Calculated properties

compound	symmetry	system	functional	remark	result
the transition state of the gas-phase protolysis NbHCl4 + H2 → NbH2Cl3 + HCl	-	singlet path	ωB97X-D3(BJ)	-	r(H–Cl) for the bond being formed 1.42 angstrom; Mayer bond order of the incipient H···Cl bond 0.62
initially bare Ru(10-10), then modified (added O: 13.1 per nm²)	-	recoil ejection of RuO from the surface, kick along the outward normal to the group RuO as a whole with ligands that it shared with its neighbours, which has 8 Ru-Ru, 2 Ru-O and 2 O-Ru bonds to the surface and whose Ru lies 1.59 Å below the highest atom, 0.92 nm² cell at 0 K	r²SCAN+rVV10 on r²SCAN geometries	the same calculation in r2SCAN missed its lab check on differences between elements' cohesive energies	neutral RuO removal energy at frozen geometry 9.73 eV
polar orthorhombic HfO2	Pca2_1	La_Hf–C_O complex, charge 0, spin 1/2, on the O site with 4 Hf at a mean 2.18 Å, about C1 symmetry, nucleus: C with 1 O at 1.41 Å, 3 Hf at 2.14 to 2.57 Å and 1 La at 2.58 Å, part of the defect and with the most spin	PBEsol on HSE06 geometries	the electron may be partly the host's own	¹³C Fermi contact term a 29.6 MHz; anisotropic ¹³C HFC A_aniso (A∥ = A_iso + 2A_aniso) 49.7 MHz; N↑ − N↓ in the atom's Voronoi cell 0.538 electrons
Ni	Fm-3m	A step (close-packed, with a square microfacet) on the (111) surface, unreconstructed, one layer high, from the vicinal (335) surface with terraces 7.8 Å wide	RPBE on rescaled PBEsol geometries	such dipoles came out smaller than the few measured ones	step dipole per period along the edge (positive values lower the work function) 0.116 D
initially bare Au(100), after adsorbing 8.9 F per nm²	-	1.34 nm² cell	r²SCAN+rVV10	a rebuilt layer, which a real surface needn't reach	mean Bader charge of lifted surface Au bonded to 2 F from the added atoms, before modification -0.04 e; post-modification mean Bader charge, lifted surface Au bonded to 2 added F 0.72 e; mean interatomic distance r(Au–Au) in the intact back bonds before the surface is modified, for a lifted surface Au that goes on to bind 2 added F 2.899 angstrom; mean interatomic distance r(Au–Au) in the intact back bonds once the surface is modified, for a lifted surface Au with 2 added F attached 2.772 angstrom
single tungsten adatom on silver (111) subjected to 1.5% in-plane biaxial compression	-	-	transition-state theory on PBEsol with r²SCAN+rVV10's prefactor	not checked against measurements; only a scale, as the barrier is under 3 kT	surface-diffusion hop rate per path, lowest-barrier direction, 25 °C 3e+11 s⁻¹; surface-diffusion hop rate per path, lowest-barrier direction, 100 °C 3.9e+11 s⁻¹; surface-diffusion hop rate per path, lowest-barrier direction, 250 °C 5.1e+11 s⁻¹; surface-diffusion hop rate per path, lowest-barrier direction, 400 °C 5.9e+11 s⁻¹
SiO2(101) (α-cristobalite, 4.9 single silanols/nm²)	-	band of the Si-O stretch of OH bonded to Si (one mode per cell) at the reacting site after the step O-Hf(C5H5)(NMe2)(OH)* + H2O → O-Hf(C5H5)(OH)2* + HNMe2 (earlier: HfCp(NMe2)3 binds at O-H and loses NMe2 as HNMe2, then H2O replaces the grafted group's NMe2 with OH, releasing HNMe2), 1.6 nm² cell	rev-vdW-DF2	the product may have lower forms	mean length of the bonds involved in the stretch 1.632 angstrom
gaseous SeMe(tBu)	-	name: (tert-butyl)(methyl)selenium	G0W0@ωB97X-D3(BJ)//ωB97X-D3(BJ)	-	binding energy of occupied level 1 counted down from the HOMO, degenerate levels counted once 8.1 eV; binding energy of occupied level 2 counted down from the HOMO, degenerate levels counted once 10.2 eV; binding energy of occupied level 3 counted down from the HOMO, degenerate levels counted once 11.4 eV; binding energy of occupied level 4 counted down from the HOMO, degenerate levels counted once 12.2 eV; binding energy of occupied level 5 counted down from the HOMO, degenerate levels counted once 13.3 eV; binding energy of occupied level 6 counted down from the HOMO, degenerate levels counted once 13.8 eV
Ge-I	-	Pt_Ge defect, at the measured lattice, charge -1, spin 1/2, about Cs symmetry, nucleus: Ge with 4 Ge at 2.44 to 2.46 Å, 3.87 Å from the atom with the most spin, mean of 2 alike	r²SCAN on HSE06 geometries	sensitive to the k-mesh; rough, as it's sensitive to the k-mesh; the isotropic part lacks core polarization	⁷³Ge isotropic HF parameter a -14.2 MHz; ⁷³Ge axial hyperfine parameter b (defined by A∥ = a + 2b) -1.17 MHz
monoclinic ZrO2	P21/c	vanadium (V, which isn't a vacancy) on Zr's site, net spin 0 μB at charge +1 and 1 μB at charge 0	HISS + one-dimensional multiphonon theory with HSE06 coupling	the host also self-traps holes; depends on where the coupling is taken; such values missed their lab check badly, and real capture can be far faster	hole-capture cross section of the 0 charge state at room temperature, direct multiphonon process 3.8e-16 cm²
protonolysis reaction InCl2F(g) + HCl(g) → InCl3(g) + HF(g)	-	-	PW6B95-D3(BJ)//ωB97X-D3(BJ)	-	298 K reaction enthalpy -55.6 kJ/mol
vacancy-compensated Ho-doped ZrO2 in the antipolar Pbca structure, 12.5% Ho on cation sites, 3.12% V_O on O sites	-	stress-free, one quasi-random Zr28Ho4O62 cell	HSE06 on r²SCAN+rVV10 geometries	not checked against measurements; 4f levels left out	calculated bandgap energy (counting any defect levels) 5.2 eV
Ir(acac)3* -> Ir(CH3C(O)CC(CH3)O)(acac)2* + H* on Ir(211), Al precoverage 4.4 per nm²	-	1.82 nm² cell, acac: acetylacetonate	optB88-vdW//rev-vdW-DF2	the same calculation in rev-vdW-DF2 missed its lab check on clean surfaces' barriers; the clean surface was searched harder than the layer	difference in gas-referenced transition-state energy between the covered and clean surfaces (covered − clean) -0.07 eV
fully OH-capped Si(111) (1:1 ratio of OH to top-layer Si)	-	etch step (*Si)3Si(OH) + HF(g) + HF(g) → (*Si)3SiF + HF(g) + H2O(g) (HF replacing OH, with a second HF as the proton's relay), 1.15 nm² cell	rev-vdW-DF2//r²SCAN+rVV10	r2SCAN+rVV10 missed its lab check on barriers; a higher saddle may lie on the way	reaction barrier measured from the adsorbed initial state 1.00 eV; transition-state energy minus the sum of the isolated reactant energies -0.61 eV; backward barrier from the surface-bound products 1.01 eV; overall barrier height (greatest energy of any state above any preceding one, desorption steps included) 1.34 eV
O4SiZr	I4_1/amd	P_Si–F_O complex, charge +1, spin 1/2, about Cs symmetry, nucleus: O with 1 Si at 1.65 Å and 2 Zr at 2.18 to 2.25 Å, 2.57 Å from the atom with the most spin	HSE06 hybrid DFT	this charge is never the stable one	p-orbital spin population in the atom's PAW sphere 0.045 electrons
SiH(CH3)3 on N(CH3)2-precovered Mo(110) (4.5 N(CH3)2/nm²)	-	1.12 nm² cell	rev-vdW-DF2	-	intramolecular C–Si bond length of the adsorbed species 1.88 angstrom; intramolecular Si–H bond length of the adsorbed species 1.50 angstrom